Simulation summary

HSE06 with spin–orbit coupling predicts that holes in ZrSrSi$_{3}$O$_{9}$ (P$\bar{6}$c2, No. 188) has a Seebeck coefficient at 300 K (doping 1e+18 per cm³) of 704 μV/K, a Seebeck coefficient at 300 K (doping 1e+19 per cm³) of 505 μV/K, a Seebeck coefficient at 300 K (doping 1e+20 per cm³) of 307 μV/K and a Seebeck coefficient at 300 K (doping 1e+21 per cm³) of 113 μV/K.

HSE06 with spin–orbit coupling predicts that holes in lithium tellurate (Li$_{2}$TeO$_{4}$) (P4$_{1}$22, No. 91) (remark: The holes are so heavy that they may hop rather than move in bands, which the calculation assumes) has a Seebeck coefficient at 300 K (doping 1e+18 per cm³) of 762 μV/K, a Seebeck coefficient at 300 K (doping 1e+19 per cm³) of 563 μV/K, a Seebeck coefficient at 300 K (doping 1e+20 per cm³) of 366 μV/K and a Seebeck coefficient at 300 K (doping 1e+21 per cm³) of 176 μV/K.

r²SCAN with spin–orbit coupling gives holes in pseudo-orthorhombic CAS2 (remark: The holes are so heavy that they may hop rather than move in bands, which the calculation assumes) a Seebeck coefficient at 300 K (doping 1e+18 per cm³) of 693 μV/K, a Seebeck coefficient at 300 K (doping 1e+19 per cm³) of 495 μV/K, a Seebeck coefficient at 300 K (doping 1e+20 per cm³) of 298 μV/K and a Seebeck coefficient at 300 K (doping 1e+21 per cm³) of 111 μV/K.

r²SCAN with spin–orbit coupling gives holes in SnSr$_{5}$Se$_{6}$ (C2/m, No. 12) a Seebeck coefficient at 300 K (doping 1e+18 per cm³) of 688 μV/K, a Seebeck coefficient at 300 K (doping 1e+19 per cm³) of 490 μV/K, a Seebeck coefficient at 300 K (doping 1e+20 per cm³) of 295 μV/K and a Seebeck coefficient at 300 K (doping 1e+21 per cm³) of 110 μV/K.

HSE06 with spin–orbit coupling gives electrons in C$_{4}$H$_{14}$CdCl$_{4}$N$_{2}$ (P2$_{1}$/c, No. 14) a Seebeck coefficient at 300 K (doping 1e+18 per cm³) of -480 μV/K, a Seebeck coefficient at 300 K (doping 1e+19 per cm³) of -285 μV/K, a Seebeck coefficient at 300 K (doping 1e+20 per cm³) of -118 μV/K and a Seebeck coefficient at 300 K (doping 1e+21 per cm³) of -19 μV/K.

r²SCAN with spin–orbit coupling gives holes in strontium pyrosulfate (SrS$_{2}$O$_{7}$) (P$\bar{1}$, No. 2) (remark: The holes are so heavy that they may hop rather than move in bands, which the calculation assumes) a Seebeck coefficient at 300 K (doping 1e+18 per cm³) of 789 μV/K, a Seebeck coefficient at 300 K (doping 1e+19 per cm³) of 590 μV/K, a Seebeck coefficient at 300 K (doping 1e+20 per cm³) of 392 μV/K and a Seebeck coefficient at 300 K (doping 1e+21 per cm³) of 192 μV/K.

HSE06 with spin–orbit coupling gives holes in Pb2MgWO6 (Fm-3m) a Seebeck coefficient at 300 K (doping 1e+18 per cm³) of 504 μV/K, a Seebeck coefficient at 300 K (doping 1e+19 per cm³) of 308 μV/K, a Seebeck coefficient at 300 K (doping 1e+20 per cm³) of 133 μV/K and a Seebeck coefficient at 300 K (doping 1e+21 per cm³) of 30 μV/K.

r²SCAN with spin–orbit coupling gives electrons in Pt$_{3}$NdB (P4mm, No. 99) (remark: The undoped crystal's own electrons and holes change the coefficient by 10 μV/K or more up to 10²⁰ per cm³ at 300 K, up to 10²¹ at 600 K and up to 10²¹ at 900 K, and the second set's often at heavier doping and lower temperature too. Those values hang on the overlap, and on giving electrons and holes the same relaxation time. r2SCAN can close a real gap. In the DFT code and without spin-orbit coupling, HSE06 gives these bands no gap) a Seebeck coefficient at 300 K (doping 1e+18 per cm³) of -2 μV/K, a Seebeck coefficient at 300 K (doping 1e+19 per cm³) of -2 μV/K, a Seebeck coefficient at 300 K (doping 1e+20 per cm³) of -2 μV/K and a Seebeck coefficient at 300 K (doping 1e+21 per cm³) of -3 μV/K.